Simulation summary

Compound & Method & Remark & log10 k$_{fwd}$ (s⁻¹) at 200 °C & log10 k$_{fwd}$ (s⁻¹) at 300 °C & log10 k$_{fwd}$ (s⁻¹) at 400 °C & log10(k$_{rev}$/s⁻¹) at 300 °C, per site at unit coverages \\
\hline
the reaction cyclo[C(CH3)CH2CH2CH2CHCH]* → cyclo[C(CH3)CH2CH2CHCHCH]* + H* on Mo(110) & harmonic transition-state theory on optB88-vdW//rev-vdW-DF2 & the same calculation in rev-vdW-DF2 missed its lab check on barriers & 11.0 & 11.4 & 11.7 & 5.4 \\